formula & symmetry & method & result \\
\hline
Pb$_2$Cu$_3$B$_4$O$_{11}$ & P2/c, #13 & r²SCAN shifted to the HSE06 gap & direct absorption onset at α = 1 μm⁻¹ 3.99 eV; theoretical absorption threshold measured from the band-gap energy 0.07 eV; direct absorption onset at α = 10 μm⁻¹ 4.17 eV; α at 589 nm (direct transitions only) 0.00 per μm; ideal solar conversion efficiency of a 0.5 micron thick PV cell without phonon-assisted absorption 0.0 % \\
Sc$_4$Pt$_9$Al$_{24}$ & P-1, #2 & r2SCAN & Sc 3d orbital occupancy per atom 2.0; normalized first moment of the occupied Sc 3d projected density of states about E$_F$ -1.93 eV; Pt 5d orbital occupancy per atom 9.0; normalized first moment of the occupied Pt 5d projected density of states about E$_F$ -4.69 eV; Al 3p orbital occupancy per atom 2.2; normalized first moment of the occupied Al 3p projected density of states about E$_F$ -3.92 eV \\
Ca$_2$PtSn$_3$ & Fmmm, #69 & r2SCAN & resistivity × MFP, worst axis 32.5 ×10⁻¹⁶ Ω m² \\
Ba$_3$As$_2$P$_4$O$_{16}$ & C2/c, #15 & r2SCAN & CBM effective mass 8.90 mₑ \\
TaVSi & P-62m, #189 & r2SCAN & nearest-neighbour V–Si distance 2.41 Å; nearest-neighbour Ta–Si distance 2.65 Å \\
V12MnGe3 & Pmmm & r2SCAN & mean atoms-in-molecules (AIM) basin volume for V 11.7 Å^3; mean atoms-in-molecules (AIM) basin volume for Mn 15.7 Å^3; mean atoms-in-molecules (AIM) basin volume for Ge 18.2 Å^3 \\
Zr$_4$AlC$_3$ & P6$_3$/mmc, #194 & r2SCAN & perceptual lightness L* 74; CIELAB a* 3; CIELAB b* (+ yellow, − blue) 2; C*$_{ab}$ 3 \\
ZrMn$_6$GaSn$_5$ & P-6m2, #187 & r2SCAN & nearest-neighbour Mn–Ga distance 2.66 Å; nearest-neighbour Mn–Sn distance 2.69 Å; nearest-neighbour Zr–Sn distance 2.97 Å \\
Ag$_6$Au$_5$Ga & C2/m, #12 & r2SCAN & free-carrier plasma frequency 7.00 eV; √⟨v_F²⟩ 10.8 ×10⁵ m/s; bulk resistivity × electron mean free path 11.4 ×10⁻¹⁶ Ω m²; lowest plasma frequency ω$_p$ 6.63 eV; largest intraband plasma frequency 7.26 eV; best-axis ρλ 10.3 ×10⁻¹⁶ Ω m² \\
NaAg$_2$F$_4$ & I4$_1$/amd, #141 & HSE06 & theoretical E$_{gap}$ 0.00 eV \\
La$_6$NTe$_5$ & C2/m, #12 & r²SCAN+rVV10 & unscreened Drude plasma energy 2.72 eV; smallest principal Drude plasma energy ħω_p 2.59 eV; lowest plasmon energy 11.01 eV; solar absorptance of an opaque sample 63 %; luminous transmittance of a 10 nm thick film 72 %; hyperbolic bandwidth 0.00 eV \\
ZnC$_6$H$_2$O$_4$N$_2$·2H$_2$O & P-1, #2 & r²SCAN+rVV10 shifted to the HSE06 gap & n (λ = 589 nm, E at 52° to a) 1.50; index of refraction at 589 nm for light polarized 16° from the c-axis 1.87; refractive index at 589 nm for light polarized at 36° to b 1.96 \\